First-principles data

Within DFT (PBEsol), NaLiTe (F-43m) (remark: without LO-TO splitting) is found to have a maximum zone-center phonon frequency (no LO-TO splitting) of 222 cm^-1. Within r2SCAN meta-GGA, HgZn4Te5 (R3m) (remark: without LO-TO splitting) is found to have a maximum zone-center phonon frequency (no LO-TO splitting) of 195 cm^-1.